* rock salt LaSe (space group Fm-3m), neutral selenium vacancy, supercell size: 32 atoms: rev-vdW-DF2 density of electronic states g(E) within roughly 0.4 eV on either side of the Fermi level 0.537 states/eV per atom
* trigonal ZrNbMo2S8 (space group P3m1): GFN1-xTB (tight binding) (remark: doubtful: it relaxed to a cell whose proportions differ from the given one's by over 8%) density of electronic states g(E) within roughly 0.4 eV on either side of the Fermi level 0.356 states/eV per atom
* orthorhombic C3Si5 (space group Amm2): PBE density of electronic states g(E) within roughly 0.4 eV on either side of the Fermi level 0.101 states/eV per atom
* monoclinic VNbSe4 (space group P2_1/c): PBEsol density of electronic states g(E) within roughly 0.4 eV on either side of the Fermi level 0.616 states/eV per atom, spin polarisation near the Fermi level 23.80 %, highest spin moment of any atom 1.208 μB
* NbSSe (space group P-6m2), neutral Nb vacancy (next to 6 Se), 24-atom cell: PBE+D3(BJ) (remark: doubtful) density of electronic states g(E) within roughly 0.4 eV on either side of the Fermi level 0.584 states/eV per atom
* monoclinic Nb2W2Al11Zn (space group Cm), closely spaced impurity pair: PBEsol density of electronic states g(E) within roughly 0.4 eV on either side of the Fermi level 0.280 states/eV per atom, energy of the pair relative to the two isolated defects 0.152 eV
* C15 ZrFe2 (space group Fd-3m): PBE density of electronic states g(E) within roughly 0.4 eV on either side of the Fermi level 0.887 states/eV per atom, spin polarisation near the Fermi level -14.53 %, highest spin moment of any atom 1.879 μB [experiment: ordered moment = 1.56 μB (MgCu2 type, for Fe)]
* MnP-type CrAs(010) slab, film thickness 5.4 Å: PBE density of electronic states g(E) within roughly 0.4 eV on either side of the Fermi level 0.656 states/eV per atom, spin polarisation near the Fermi level 41.43 %, highest spin moment of any atom 2.885 μB
* TiVO4 (space group P-421m), neutral V-on-Ti antisite, 24-atom cell: PBEsol density of electronic states g(E) within roughly 0.4 eV on either side of the Fermi level 0.404 states/eV per atom, spin polarisation near the Fermi level 79.28 %, net spin magnetic moment per cell 4.998 μB, highest spin moment of any atom 1.073 μB
* TaMoSe4 (space group P-6m2), Bi substituting for Se (next to 3 Mo), 1 in 16: rVV10 (remark: doubtful) density of electronic states g(E) within roughly 0.4 eV on either side of the Fermi level 0.511 states/eV per atom
* tetragonal Hf3ZrN4 (space group P4/mmm), neutral zirconium vacancy, supercell size: 32 atoms: PBEsol density of electronic states g(E) within roughly 0.4 eV on either side of the Fermi level 0.260 states/eV per atom
* orthorhombic YScB4 (space group Immm): LDA density of electronic states g(E) within roughly 0.4 eV on either side of the Fermi level 0.321 states/eV per atom
* Ba3Sr3GaBiO2 (space group P-4m2), neutral Sr vacancy (12-fold site), 30-atom cell: r2SCAN density of electronic states g(E) within roughly 0.4 eV on either side of the Fermi level 0.310 states/eV per atom
* CoPtSi2 (space group Pmc21), Au substituting for Pt, 12.5% Au: r2SCAN density of electronic states g(E) within roughly 0.4 eV on either side of the Fermi level 0.225 states/eV per atom
* PbGe7 (space group P3m1), neutral Ge vacancy (site 2 of 7), 32-atom cell: GFN1-xTB (tight binding) density of electronic states g(E) within roughly 0.4 eV on either side of the Fermi level 0.309 states/eV per atom
* hcp Y (space group P6_3/mmc): PBE density of electronic states g(E) within roughly 0.4 eV on either side of the Fermi level 1.651 states/eV per atom
* rhombohedral TiNbC2 (space group R-3m), boron atom occupying a carbon lattice site, 1 in every 14 substituted: PBE density of electronic states g(E) within roughly 0.4 eV on either side of the Fermi level 0.315 states/eV per atom
* hexagonal NbTiS4 (space group P-6m2): LDA density of electronic states g(E) within roughly 0.4 eV on either side of the Fermi level 0.594 states/eV per atom
* tetragonal TiN (space group I4/mmm), carbon atom occupying a nitrogen lattice site, -0.75% biaxial strain in the (001) plane, 1/16 doping: PBEsol density of electronic states g(E) within roughly 0.4 eV on either side of the Fermi level 0.395 states/eV per atom
* hexagonal NbWS4 (space group P-6m2), neutral niobium vacancy, supercell size: 24 atoms: PBE density of electronic states g(E) within roughly 0.4 eV on either side of the Fermi level 0.273 states/eV per atom
* InGaNAs (space group R3m): PBEsol+SOC density of electronic states g(E) within roughly 0.4 eV on either side of the Fermi level 0.278 states/eV per atom
* Pt4Te7S (space group P3), Se substituting for Te (site 2 of 3), 1 in 21: rVV10 density of electronic states g(E) within roughly 0.4 eV on either side of the Fermi level 0.407 states/eV per atom
* tetragonal Nb5CN4 (space group I4/m), neutral niobium vacancy (next to 1 C and 5 N), supercell size: 30 atoms: PBEsol density of electronic states g(E) within roughly 0.4 eV on either side of the Fermi level 0.345 states/eV per atom
* rutile-type IrO2, chromium atom occupying an iridium lattice site, 1 in every 8 substituted: PBEsol density of electronic states g(E) within roughly 0.4 eV on either side of the Fermi level 0.446 states/eV per atom, spin polarisation near the Fermi level 8.22 %, net spin magnetic moment per cell 1.508 μB, highest spin moment of any atom 2.079 μB